Al-Ta co-doped m-HfO2 (P21/c), 6.25 cat% Al and 6.25 cat% Ta (polar-phase (001) in-plane lattice, ε∥ = -2%, this phase in its lowest-energy epitaxial orientation, single quasirandom Hf28Al2Ta2O64 supercell) was studied in DFT-LDA (remark: not checked against measurements), where its direction-averaged clamped-strain static permittivity equals 17.4, its zero-frequency out-of-plane permittivity, strain-clamped, with the long axis along the film normal and an in-plane twofold axis equals 14.8, its one third of the trace of the optical dielectric tensor equals 5.03, its lowest principal static dielectric constant at constant strain equals 14.5, its intermediate principal value of the clamped static dielectric tensor equals 18.5 and its maximum principal value of the clamped static dielectric tensor (constant strain) equals 19.1.
Within GGA-PBEsol, the perovskite phase of BaZrO3 (epitaxial (001) film at -1% misfit strain, I4/mcm symmetry, apc ≤ bpc, single-domain state at 0 K, strain held fixed) (remark: not checked against measurements) is found to have a mean static relative permittivity of 48.0, a static dielectric constant perpendicular to the film of 54.7, an εs along a of 44.7, a zero-frequency dielectric constant for E ∥ b of 44.7 and a c-axis static κ of 54.7.
monoclinic (P21/c) ZrO2 with Si on 6.25% of the cation sites and Sn on 6.25% of the cation sites (stress-free, one quasi-random Zr28Si2Sn2O64 cell) was studied in r²SCAN (remark: the monoclinic phase is strongly distorted; a more distorted form of the stress-free monoclinic phase is lower), where its direction-averaged clamped-strain static permittivity equals 19.4, its lowest principal static dielectric constant at constant strain equals 16.1, its intermediate principal value of the clamped static dielectric tensor equals 19.6 and its maximum principal value of the clamped static dielectric tensor (constant strain) equals 22.4.
Ti-doped m-ZrO2 (P21/c), 12.5 cat% Ti (polar-phase (001) in-plane lattice, ε∥ = +2%, this phase in its lowest-energy epitaxial orientation, single quasirandom Zr28Ti4O64 supercell) was studied in r²SCAN (remark: not checked against measurements), where its direction-averaged clamped-strain static permittivity equals 22.9, its static permittivity normal to the film at fixed strain, with its long axis in the film's plane and its twofold axis in the film's plane equals 26.9, its one third of the trace of the optical dielectric tensor equals 5.04, its lowest principal static dielectric constant at constant strain equals 17.8, its intermediate principal value of the clamped static dielectric tensor equals 23.8 and its maximum principal value of the clamped static dielectric tensor (constant strain) equals 27.2.
Within DFT-LDA, perovskite SrHfO3 with 2 Ta for Hf and 1 Sr vacancy in 8 formula units (lowest arrangement found, stress-free, space group P1, pseudocubic axes a ≤ b ≤ c, single domain at 0 K and fixed strain) (remark: the same calculation in r2SCAN+rVV10 missed its lab check; the cell is polar, so this may be a frozen ferroelectric's response) is found to have a mean static relative permittivity of 33.8, an εs along a of 34.2, a zero-frequency dielectric constant for E ∥ b of 35.0 and a c-axis static κ of 32.2.
Within r2SCAN+rVV10, monoclinic (P21/c) HfO2 with Sr on 9.38% of the cation sites and compensating vacancies on 4.69% of the O sites (stress-free, one quasi-random Hf29Sr3O61 cell) is found to have a direction-averaged clamped-strain static permittivity of 17.3, a lowest principal static dielectric constant at constant strain of 14.9, an intermediate principal value of the clamped static dielectric tensor of 17.8 and a maximum principal value of the clamped static dielectric tensor (constant strain) of 19.1.
Within r²SCAN, Ga+Ta co-substituted HfO2 with the tetragonal P42/nmc structure (cation-site fractions: 12.5% Ga, 12.5% Ta) (fully relaxed, single Hf24Ga4Ta4O64 SQS) (remark: the same calculation in r2SCAN+rVV10 missed its lab check; the tetragonal cell is distorted, and is tetragonal only on average; the cell is held, and may deform if free; functionals disagree widely) is found to have a direction-averaged clamped-strain static permittivity of 40.0, a lowest principal static dielectric constant at constant strain of 17.5, an intermediate principal value of the clamped static dielectric tensor of 45.8 and a maximum principal value of the clamped static dielectric tensor (constant strain) of 56.6.
rutile TiO2 with 1 Bi for Ti and 1 F for O in 8 formula units (lowest arrangement found, stress-free, space group Cm, the ideal rutile cell's axes a ≤ b, single domain at 0 K and fixed strain) was studied in GGA-PBEsol (remark: the same calculation in r2SCAN+rVV10 missed its lab check; undoped rutile TiO2 comes out much too soft), where its mean static relative permittivity equals 48.0, its εs along a equals 42.0, its zero-frequency dielectric constant for E ∥ b equals 42.0 and its c-axis static κ equals 60.0.
polar orthorhombic (Pca21) Hf0.5Zr0.5O2 ((111) film, equibiaxial strain -2%, one SQS realization, cell contents Hf16Zr16O64) was studied in DFT-LDA (remark: not checked against measurements), where its direction-averaged clamped-strain static permittivity equals 21.7, its low-frequency dielectric constant along the growth direction at constant strain equals 22.9, its one third of the trace of the optical dielectric tensor equals 5.34, its low-frequency dielectric constant along [100], the long axis, at constant strain equals 19.1, its ε22^S (static) equals 23.5 and its static k value along the polar c axis at fixed strain equals 22.5.
Ga-substituted m-phase Hf0.5Zr0.5O2 (P21/c) with a Ga cation fraction of 6.25% and a compensating O-vacancy fraction of 1.56% (polar-phase (001) in-plane lattice, ε∥ = 0%, this phase in its lowest-energy epitaxial orientation, single quasirandom Hf15Zr15Ga2O63 supercell) was studied in DFT-LDA (remark: not checked against measurements), where its direction-averaged clamped-strain static permittivity equals 18.5, its zero-frequency out-of-plane permittivity, strain-clamped, with the long axis along the film normal and an in-plane twofold axis equals 15.7, its one third of the trace of the optical dielectric tensor equals 5.11, its lowest principal static dielectric constant at constant strain equals 15.4, its intermediate principal value of the clamped static dielectric tensor equals 19.8 and its maximum principal value of the clamped static dielectric tensor (constant strain) equals 20.3.
Within GGA-PBEsol, the 8-formula-unit SrTiO3 perovskite supercell with 4 Sn substituted for Ti (one quasi-random cell, stress-free, space group Cc, pseudocubic axes a ≤ b ≤ c, single domain at 0 K and fixed strain) (remark: the same calculation in r2SCAN+rVV10 missed its lab check; the cell is polar, so this may be a frozen ferroelectric's response; its symmetry isn't settled; omits the quantum motion that keeps real SrTiO3 non-polar) is found to have a mean static relative permittivity of 48.7, an εs along a of 70.8, a zero-frequency dielectric constant for E ∥ b of 37.6 and a c-axis static κ of 37.6.
Within GGA-PBEsol, the 4-formula-unit SrTiO3 perovskite supercell with 3 Ba substituted for Sr (lowest arrangement found, (110) film at +2% biaxial strain, space group Pm, pseudocubic axes a ≤ b, single domain at 0 K and fixed strain) (remark: the same calculation in r2SCAN+rVV10 missed its lab check; for one orientation of the dopants; the cell is polar, so this may be a frozen ferroelectric's response; omits the quantum motion that keeps real SrTiO3 non-polar) is found to have a mean static relative permittivity of 49.7, a static dielectric constant perpendicular to the film of 59.1, an εs along a of 55.0, a zero-frequency dielectric constant for E ∥ b of 55.0 and a c-axis static κ of 39.1.
polar orthorhombic (Pca21) ZrO2 with Ga on 12.5% of the cation sites and compensating vacancies on 3.12% of the O sites ((001) film at 0% biaxial strain, one quasi-random Zr28Ga4O62 cell) was studied in r²SCAN (remark: not checked against measurements; the polar phase is strongly distorted; linear only in small fields), where its direction-averaged clamped-strain static permittivity equals 35.0, its low-frequency dielectric constant along the growth direction at constant strain equals 51.6, its low-frequency dielectric constant along [100], the long axis, at constant strain equals 20.7, its ε22^S (static) equals 32.8 and its static k value along the polar c axis at fixed strain equals 51.6.
Within r2SCAN+rVV10, Pca2₁ HfO2 with 6.25% Er on cation sites, compensated by vacancies on 1.56% of O sites ((111) film, equibiaxial strain -2%, one SQS realization, cell contents Hf30Er2O63) (remark: not checked against measurements) is found to have a direction-averaged clamped-strain static permittivity of 20.0, a low-frequency dielectric constant along the growth direction at constant strain of 21.0, a one third of the trace of the optical dielectric tensor of 4.69, a low-frequency dielectric constant along [100], the long axis, at constant strain of 17.7, an ε22^S (static) of 21.0 and a static k value along the polar c axis at fixed strain of 21.3.
Within r²SCAN, Cr-substituted m-phase ZrO2 (P21/c) with a Cr cation fraction of 12.5% and a compensating O-vacancy fraction of 3.12% (fully relaxed, single Zr28Cr4O62 SQS) is found to have a direction-averaged clamped-strain static permittivity of 19.3, a lowest principal static dielectric constant at constant strain of 16.3, an intermediate principal value of the clamped static dielectric tensor of 20.1 and a maximum principal value of the clamped static dielectric tensor (constant strain) of 21.6.
TiO2 in its rutile form (single-domain (101) thin film with in-plane lattice fixed to that of RhO2, P21/c structure, axes as in undistorted rutile, 0 K, constant-strain conditions) was studied in GGA-PBEsol (remark: the same calculation in r2SCAN+rVV10 missed its lab check; functionals disagree over twofold along one direction; undoped rutile TiO2 comes out much too soft), where its mean static relative permittivity equals 359, its static dielectric constant perpendicular to the film equals 620, its εs along a equals 363, its zero-frequency dielectric constant for E ∥ b equals 191 and its c-axis static κ equals 520.
Within r²SCAN, Ge-doped m-Hf0.5Zr0.5O2 (P21/c), 9.38 cat% Ge (fully relaxed, single Zr15Hf14Ge3O64 SQS) is found to have a direction-averaged clamped-strain static permittivity of 19.2, a lowest principal static dielectric constant at constant strain of 16.3, an intermediate principal value of the clamped static dielectric tensor of 19.7 and a maximum principal value of the clamped static dielectric tensor (constant strain) of 21.6.
polar orthorhombic (Pca21) Hf0.5Zr0.5O2 with Ti on 6.25% of the cation sites (fully relaxed, single Hf15Zr15Ti2O64 SQS) was studied in GGA-PBEsol, where its direction-averaged clamped-strain static permittivity equals 26.6, its low-frequency dielectric constant along [100], the long axis, at constant strain equals 23.2, its ε22^S (static) equals 29.6 and its static k value along the polar c axis at fixed strain equals 27.2.
Within GGA-PBEsol, V-doped t-HfO2 (P42/nmc) with 12.5% of cation sites substituted and 3.12% of cation sites vacant for charge compensation (fully relaxed, single Hf27V4O64 SQS) (remark: the same calculation in r2SCAN+rVV10 missed its lab check; the tetragonal cell is distorted, and is tetragonal only on average) is found to have a direction-averaged clamped-strain static permittivity of 30.0, a lowest principal static dielectric constant at constant strain of 21.2, an intermediate principal value of the clamped static dielectric tensor of 30.4 and a maximum principal value of the clamped static dielectric tensor (constant strain) of 38.5.
Ca-substituted m-phase Hf0.5Zr0.5O2 (P21/c) with a Ca cation fraction of 3.12% and a compensating O-vacancy fraction of 1.56% (polar-phase (001) in-plane lattice, ε∥ = +3%, this phase in its lowest-energy epitaxial orientation, single quasirandom Zr16Hf15CaO63 supercell) was studied in DFT-LDA (remark: not checked against measurements), where its direction-averaged clamped-strain static permittivity equals 18.5, its static permittivity normal to the film at fixed strain, with its long axis in the film's plane and its twofold axis in the film's plane equals 20.4, its one third of the trace of the optical dielectric tensor equals 5.05, its lowest principal static dielectric constant at constant strain equals 15.8, its intermediate principal value of the clamped static dielectric tensor equals 19.4 and its maximum principal value of the clamped static dielectric tensor (constant strain) equals 20.5.
Within r2SCAN+rVV10, the tetragonal (P42/nmc) phase of Hf0.5Zr0.5O2 doped with Sr on 6.25% of cation sites, with 3.12% of the O sites vacant for charge compensation (polar-phase (111) in-plane lattice, ε∥ = +2%, this phase in its lowest-energy epitaxial orientation, single quasirandom Hf15Zr15Sr2O62 supercell) (remark: this method missed its lab check; the tetragonal cell is distorted, and is tetragonal only on average) is found to have a direction-averaged clamped-strain static permittivity of 31.5, a static permittivity normal to the film at fixed strain, with its fourfold axis at about 55° to the film's normal of 24.2, a lowest principal static dielectric constant at constant strain of 22.4, an intermediate principal value of the clamped static dielectric tensor of 25.9 and a maximum principal value of the clamped static dielectric tensor (constant strain) of 46.1.
Within HSE, Ba+Mo co-substituted ZrO2 with the tetragonal P42/nmc structure (cation-site fractions: 6.25% Ba, 6.25% Mo) (fully relaxed, single Zr28Ba2Mo2O64 SQS) (remark: the same calculation in r2SCAN+rVV10 missed its lab check; the tetragonal cell is distorted, and is tetragonal only on average) is found to have a direction-averaged clamped-strain static permittivity of 38.8, a lowest principal static dielectric constant at constant strain of 24.5, an intermediate principal value of the clamped static dielectric tensor of 42.0 and a maximum principal value of the clamped static dielectric tensor (constant strain) of 50.0.
Within DFT-LDA, RP-phase Sr3Ti2O7 with 1 Hf_Ti per 2 f.u. (stress-free, space group C2, the ideal Ruddlesden-Popper cell's axes a ≤ b, single domain at 0 K and fixed strain) (remark: the same calculation in r2SCAN+rVV10 missed its lab check; the cell is polar, so this may be a frozen ferroelectric's response; its symmetry isn't settled) is found to have a mean static relative permittivity of 88.9, an εs along a of 120, a zero-frequency dielectric constant for E ∥ b of 122 and a c-axis static κ of 25.2.
the tetragonal P42/nmc phase of HfO2 with Sn on 6.25% of the cation sublattice and charge-uncompensated vacancies on 3.12% of the O sublattice (fully relaxed, single Hf30Sn2O62 SQS) was studied in HSE (remark: the same calculation in r2SCAN+rVV10 missed its lab check; the tetragonal cell is distorted, and is tetragonal only on average; the cell is held, and may deform if free), where its direction-averaged clamped-strain static permittivity equals 36.8, its lowest principal static dielectric constant at constant strain equals 19.9, its intermediate principal value of the clamped static dielectric tensor equals 42.4 and its maximum principal value of the clamped static dielectric tensor (constant strain) equals 48.0.
Within DFT-LDA, tetragonal (P42/nmc) HfO2 with Al on 18.8% of the cation sites and compensating vacancies on 4.69% of the O sites (stress-free, one quasi-random Hf26Al6O61 cell) (remark: the same calculation in r2SCAN+rVV10 missed its lab check; the tetragonal cell is distorted, and is tetragonal only on average) is found to have a direction-averaged clamped-strain static permittivity of 24.1, a lowest principal static dielectric constant at constant strain of 18.8, an intermediate principal value of the clamped static dielectric tensor of 23.9 and a maximum principal value of the clamped static dielectric tensor (constant strain) of 29.7.
Al/Sb co-substituted rutile TiO2 (2 Al and 2 Sb per 8 f.u., each replacing one Ti) (lowest arrangement found, stress-free, space group Cmmm, the ideal rutile cell's axes a ≤ b, single domain at 0 K and fixed strain) was studied in r2SCAN+rVV10 with PBEsol's Born charges and ε∞ (remark: this method missed its lab check; undoped rutile TiO2 comes out much too soft), where its mean static relative permittivity equals 38.3, its εs along a equals 22.8, its zero-frequency dielectric constant for E ∥ b equals 22.8 and its c-axis static κ equals 69.1.
cerium-substituted P21/c HfO2 (6.25% of cation sites) with the dopants filling adjacent cation planes in turn, the planes stacked along the polar phase's b axis (no applied stress or strain, modeled with a Hf30Ce2O64 cell) was studied in GGA-PBEsol, where its direction-averaged clamped-strain static permittivity equals 19.2, its lowest principal static dielectric constant at constant strain equals 15.9, its intermediate principal value of the clamped static dielectric tensor equals 19.8 and its maximum principal value of the clamped static dielectric tensor (constant strain) equals 21.9.
Within GGA-PBEsol, Si-doped m-Hf0.5Zr0.5O2 (P21/c), 6.25 cat% Si (polar-phase (111) in-plane lattice, ε∥ = -2%, this phase in its lowest-energy epitaxial orientation, single quasirandom Hf15Zr15Si2O64 supercell) (remark: not checked against measurements; the monoclinic phase is strongly distorted) is found to have a direction-averaged clamped-strain static permittivity of 22.5, an out-of-plane static dielectric constant at constant strain, long axis about 55° and twofold axis about 55° off the film normal, the normal lying in its acute angle of 20.7, a one third of the trace of the optical dielectric tensor of 5.04, a lowest principal static dielectric constant at constant strain of 16.6, an intermediate principal value of the clamped static dielectric tensor of 22.1 and a maximum principal value of the clamped static dielectric tensor (constant strain) of 28.8.
Within r2SCAN+rVV10, polar orthorhombic (Pca21) Hf0.5Zr0.5O2 with Al on 6.25% of the cation sites, compensating vacancies on 1.56% of the O sites and uncompensated vacancies on 1.56% of the O sites (stress-free, one quasi-random Hf15Zr15Al2O62 cell) (remark: not checked against measurements) is found to have a direction-averaged clamped-strain static permittivity of 24.5, a one third of the trace of the optical dielectric tensor of 4.99, a low-frequency dielectric constant along [100], the long axis, at constant strain of 20.6, an ε22^S (static) of 25.0 and a static k value along the polar c axis at fixed strain of 27.7.
La-Mo co-doped m-HfO2 (P21/c), 6.25 cat% La and 3.12 cat% Mo (fully relaxed, single Hf29La2MoO64 SQS) was studied in r2SCAN+rVV10, where its direction-averaged clamped-strain static permittivity equals 19.0, its lowest principal static dielectric constant at constant strain equals 15.2, its intermediate principal value of the clamped static dielectric tensor equals 19.9 and its maximum principal value of the clamped static dielectric tensor (constant strain) equals 22.0.
Pca2₁ HfO2 with 6.25% Y on cation sites, compensated by vacancies on 1.56% of O sites ((111) film, equibiaxial strain +2%, one SQS realization, cell contents Hf30Y2O63) was studied in r2SCAN+rVV10 (remark: not checked against measurements), where its direction-averaged clamped-strain static permittivity equals 24.0, its low-frequency dielectric constant along the growth direction at constant strain equals 22.3, its one third of the trace of the optical dielectric tensor equals 4.65, its low-frequency dielectric constant along [100], the long axis, at constant strain equals 20.0, its ε22^S (static) equals 25.2 and its static k value along the polar c axis at fixed strain equals 26.7.
Within GGA-PBEsol, the tetragonal (P42/nmc) phase of HfO2 doped with Ba on 6.25% of cation sites, with 3.12% of the O sites vacant for charge compensation (polar-phase (001) in-plane lattice, ε∥ = 0%, this phase in its lowest-energy epitaxial orientation, single quasirandom Hf30Ba2O62 supercell) (remark: the same calculation in r2SCAN+rVV10 missed its lab check; the tetragonal cell is distorted, and is tetragonal only on average) is found to have a direction-averaged clamped-strain static permittivity of 27.1, a static κ normal to the film at fixed strain, in-plane fourfold axis of 30.6, a lowest principal static dielectric constant at constant strain of 23.1, an intermediate principal value of the clamped static dielectric tensor of 27.5 and a maximum principal value of the clamped static dielectric tensor (constant strain) of 30.6.